## Sc2Rh3In (space group P4/mmm)
r²SCAN results
main component Vzz of the EFG tensor at Sc: 0.85 ×10²¹ V/m²
EFG asymmetry parameter η at the Sc site: 0.00
Sc quadrupolar coupling constant CQ (absolute value): 4.53 MHz
position of the highest-frequency peak in the scandium NQR spectrum: 0.970 MHz
main component Vzz of the EFG tensor at In: -3.95 ×10²¹ V/m²
EFG asymmetry parameter η at the In site: 0.00

## Co1 Mn1 P2 Sc1 (space group I-4m2, No. 119)
r²SCAN results
main component Vzz of the EFG tensor at Sc: -1.87 ×10²¹ V/m²
EFG asymmetry parameter η at the Sc site: 0.00
Sc quadrupolar coupling constant CQ (absolute value): 9.93 MHz
position of the highest-frequency peak in the scandium NQR spectrum: 2.13 MHz
main component Vzz of the EFG tensor at Mn: -0.11 ×10²¹ V/m²
EFG asymmetry parameter η at the Mn site: 0.00

## ytterbium difluoride (YbF2) (space group P4_2/mnm, No. 136)
r²SCAN results
main component Vzz of the EFG tensor at F: -2.04 ×10²¹ V/m²
EFG asymmetry parameter η at the F site: 0.02

## In1 La2 N1 (space group Cmcm, No. 63)
r²SCAN results
main component Vzz of the EFG tensor at In: 9.61 ×10²¹ V/m²
EFG asymmetry parameter η at the In site: 0.62
In quadrupolar coupling constant CQ (absolute value): 179 MHz
position of the highest-frequency peak in the indium NQR spectrum: 29.0 MHz
main component Vzz of the EFG tensor at N: -1.22 ×10²¹ V/m²
EFG asymmetry parameter η at the N site: 0.32

## marcasite lithium superoxide (space group Pnnm, No. 58)
r²SCAN results
main component Vzz of the EFG tensor at Li: -0.12 ×10²¹ V/m²
EFG asymmetry parameter η at the Li site: 0.21
Li quadrupolar coupling constant CQ (absolute value): 0.116 MHz
position of the highest-frequency peak in the lithium NQR spectrum: 0.059 MHz
main component Vzz of the EFG tensor at O: -25.0 ×10²¹ V/m²
EFG asymmetry parameter η at the O site: 0.84

## MgInCr4Se8 (space group F-43m)
r²SCAN results
main component Vzz of the EFG tensor at Mg: 0.00 ×10²¹ V/m²
main component Vzz of the EFG tensor at In: 0.00 ×10²¹ V/m²
main component Vzz of the EFG tensor at Cr: -0.91 ×10²¹ V/m²
EFG asymmetry parameter η at the Cr site: 0.00
Cr quadrupolar coupling constant CQ (absolute value): 3.32 MHz
position of the highest-frequency peak in the chromium NQR spectrum: 1.66 MHz

## ordered HfTe1.5Se0.5 (space group P-3m1, No. 164)
r²SCAN+rVV10 results
main component Vzz of the EFG tensor at Te: -1.75 ×10²¹ V/m²
EFG asymmetry parameter η at the Te site: 0.44
main component Vzz of the EFG tensor at Se: -2.56 ×10²¹ V/m²
EFG asymmetry parameter η at the Se site: 0.00

## As4 Ca2 Ge1 Na4 (space group Cc, No. 9)
r²SCAN+rVV10 results
main component Vzz of the EFG tensor at Ge: -2.41 ×10²¹ V/m²
EFG asymmetry parameter η at the Ge site: 0.80
Ge quadrupolar coupling constant CQ (absolute value): 11.4 MHz
position of the highest-frequency peak in the germanium NQR spectrum: 1.80 MHz

## Al1 As2 Ni8 (space group Immm, No. 71)
r²SCAN results
main component Vzz of the EFG tensor at Al: -0.43 ×10²¹ V/m²
EFG asymmetry parameter η at the Al site: 0.03
Al quadrupolar coupling constant CQ (absolute value): 1.53 MHz
position of the highest-frequency peak in the aluminum NQR spectrum: 0.458 MHz
main component Vzz of the EFG tensor at As: -2.41 ×10²¹ V/m²
EFG asymmetry parameter η at the As site: 0.78

## Fr2 Hf1 Se3 (space group Cmcm, No. 63)
r²SCAN+rVV10 results
main component Vzz of the EFG tensor at Fr: -11.7 ×10²¹ V/m²
EFG asymmetry parameter η at the Fr site: 0.84
main component Vzz of the EFG tensor at Hf: 8.65 ×10²¹ V/m²
EFG asymmetry parameter η at the Hf site: 0.77
Hf quadrupolar coupling constant CQ (absolute value): 705 MHz
position of the highest-frequency peak in the hafnium NQR spectrum: 141 MHz

## Sc4PdZn2Ga (space group R-3m)
r²SCAN results
main component Vzz of the EFG tensor at Pd: 0.89 ×10²¹ V/m²
EFG asymmetry parameter η at the Pd site: 0.00
Pd quadrupolar coupling constant CQ (absolute value): 14.2 MHz
position of the highest-frequency peak in the palladium NQR spectrum: 4.26 MHz
main component Vzz of the EFG tensor at Zn: 0.63 ×10²¹ V/m²
EFG asymmetry parameter η at the Zn site: 0.00

## Au2 Fr1 K1 (space group Amm2, No. 38)
r²SCAN results
main component Vzz of the EFG tensor at Fr: 5.89 ×10²¹ V/m²
EFG asymmetry parameter η at the Fr site: 0.42
main component Vzz of the EFG tensor at K: -1.31 ×10²¹ V/m²
EFG asymmetry parameter η at the K site: 0.63
K quadrupolar coupling constant CQ (absolute value): 1.90 MHz
position of the highest-frequency peak in the potassium NQR spectrum: 1.01 MHz